Calculated properties

- NaInBi2 (P4/mmm): r2SCAN meta-GGA theoretical density 7.98 g/cc, cohesive energy per atom 2.17 eV per atom, density of states at the Fermi energy 0.41 per eV per atom
- Pt2HgCd (Pnma): the learned potential PET-MAD, at its own relaxed structure and not DFT's equilibrium volume predicted by a machine-learned interatomic potential 17.39 A^3/atom, formation energy ΔE_f with structures relaxed and evaluated by a machine-learned interatomic potential -0.198 eV per atom, ΔE_MLIP vs. competing phases (all phases MLIP-relaxed) 68 meV/atom